At the HSE06 level, a neutral Zr self-interstitial (Zr_{i}) in ZnAuZr2 in I4/mmm, no. 139 (32-atom host supercell) shows a density of states within about 0.4 eV of the Fermi level of 0.662 states/eV per atom.
At the PBEsol level, a Na atom occupying a Sr lattice site (Na_{Sr}) in Cu2Ca2Sr in P4/mbm, no. 127 (1-in-6 replacement) shows a density of states within about 0.4 eV of the Fermi level of 0.681 states/eV per atom.
At the r2SCAN level, a neutral P self-interstitial (P_{i}) in HfLaP2 in R-3m, no. 166 (28-atom host supercell) shows a density of states within about 0.4 eV of the Fermi level of 0.339 states/eV per atom.
According to r²SCAN+D3(BJ)-ATM, a Hf atom occupying a Zr lattice site (Hf_{Zr}) in ordered Zr0.5Ti0.5Se2 in P2/m, no. 10 (1-in-4 replacement) has a density of states within about 0.4 eV of the Fermi level of 0.177 states/eV per atom.